- rhombohedral Rb3Na3MnBr8 (space group R-3m): DFT-HSE06 computed band gap 4.55 eV